Simulation summary

Be4 Cu3 Pt1 (116) surface (space group No. 139)
functional: r2SCAN
E<sub>vac</sub> − E<sub>F</sub>: 4.79 eV

Sc3P2S (space group P-3m1), (01-12) surface
functional: r2SCAN
E<sub>vac</sub> − E<sub>F</sub>: 3.37 eV

Al3 Mg1 Pd4 (101) surface (space group No. 139)
functional: r2SCAN
E<sub>vac</sub> − E<sub>F</sub>: 4.04 eV

C4 Cr1 V4 (001) surface (space group No. 87)
functional: r2SCAN
E<sub>vac</sub> − E<sub>F</sub>: 4.27 eV

H1 Re3 (013) surface (space group No. 71)
functional: r²SCAN+rVV10
E<sub>vac</sub> − E<sub>F</sub>: 4.87 eV

Ta<sub>2</sub>Ni<sub>3</sub>Si Laves phase (10-10) surface
functional: r2SCAN
E<sub>vac</sub> − E<sub>F</sub>: 4.45 eV

As2 Sb1 Sn3 (01-11) surface (space group No. 164)
functional: r²SCAN+rVV10
E<sub>vac</sub> − E<sub>F</sub>: 4.61 eV

VB4 (space group Pnnm), (101) surface
functional: r2SCAN
E<sub>vac</sub> − E<sub>F</sub>: 4.64 eV